DFT results

ordered Co2Si0.5Ge0.5 [Pmc21], Fe-on-Co substitution (Fe_Co) (next to 8 Co, 3 Ge and 2 Si), doped with 6.25% iron by GGA-PBEsol -> lattice constant a 3.717 Å, cell length b 7.071 Å, unit cell dimension c 4.887 Å, average distance from the impurity site to the 13 nearest atoms 2.524 Å, atomic volume change ΔΩ/Ω0 0.336 %